cyclo[CH2CH2CH2CHCH]* → cyclo[CH2CH2CHCHCH]* + H* on Rh(211) by harmonic transition-state theory on r2SCAN+rVV10//rev-vdW-DF2 (remark: the same calculation in rev-vdW-DF2 missed its lab check on barriers; the slab's lower magnetic state isn't used) -> log10(k_f/s⁻¹) at 200 °C 11.9, log10(k_f/s⁻¹) at 300 °C 12.1, log10(k_f/s⁻¹) at 400 °C 12.3, log10(k_rev/s⁻¹) at 300 °C, per site at unit coverages 6.8, log10 of the reactive sticking probability at 300 °C 0.0
the reaction Ru(PhEt)(chd)* → Ru(cyclo[C(CHCH3)CHCHCHCHCH])(chd)* + H* on Ru(0001) precovered with 5.0 H per nm², 1.59 nm² cell, PhEt: ethylbenzene, chd: 1,3-cyclohexadiene by harmonic transition-state theory on optB88-vdW//rev-vdW-DF2 (remark: the same calculation in rev-vdW-DF2 missed its lab check on clean surfaces' barriers; the search may have missed a lower arrangement of the layer; may be too fast, as any rise to the separated fragments isn't counted) -> log10(k_f/s⁻¹) at 200 °C 10.0, log10(k_f/s⁻¹) at 300 °C 10.6, log10(k_f/s⁻¹) at 400 °C 11.0